formula, case, theory, remark, result
α-quartz SiO2(10-10) with 7.6 vicinal silanols per nm², "etch step (*O)2SiF2 + HF(g) + HF(g) → (*O)SiF3 + *OH + HF(g) (HF breaking the Si-O back bond, with a second HF as the proton's relay; once the site has reacted with 1 HF), simulation box with 1.31 nm² in-plane area", RPBE//r2SCAN+rVV10, not checked against measurements, co-adsorption energy of the two reactant molecules (negative if bound) -0.84 eV; net energy change from isolated reactants to isolated products 0.30 eV; overall reaction energy at the best site identified (reactants and products both separated) -0.35 eV; reaction energy from separated reactants to adsorbed products 0.40 eV
β-Si3N4(0001) with 6.0 NH2 and 6.0 NH per nm², "reaction N-ZrCl3* + NH3 + NH3 → N-ZrCl2(NH2)* + NH3·HCl (co-reactant's ligand exchange; following N-H* + ZrCl4 → N-ZrCl3* + HCl; the grafted Zr is bonded to one N and three NH2 of the surface), 1.50 nm² cell", ωB97M-V//r2SCAN+rVV10, not checked against measurements, "co-adsorption energy of both molecules before reaction, negative if bound -0.91 eV; reaction energy from separated reactants to adsorbed products, before desorption -0.25 eV"